Calculated properties

When LuYAl2O6 (P4/mmm) is calculated with PBEsol+U, the atomic volume is 9.8 Å^3/atom. We ran revPBE on the nickel magnesium silicide Ni4MgSi (P-6m2) (under 10 GPa) and found that its atomic volume is 11.3 Å^3/atom.